GaAlSb2 (P-4m2), interstitial Co, an ordered alloy by DD-RSH-CAM (remark: a lower state may be missing; spin-orbit coupling matters here, and is left out; less sure for a partly filled d or f shell; a charge may not be stable; this method missed its lab check) => (+/2+) thermodynamic transition level above the valence band edge 0.01 eV, (+/2+) thermodynamic transition level below the conduction band edge 1.15 eV